{"compound": "MgPbSSe", "space_group": "R3m", "system": "biaxially strained by -1.6% in the (11-20) plane", "method": "PBE", "electron band mass [m_e]": 0.28}
{"compound": "BiSbS3", "system": "sheet", "method": "PBE0@PBE", "theoretical smallest direct gap [eV]": 2.332}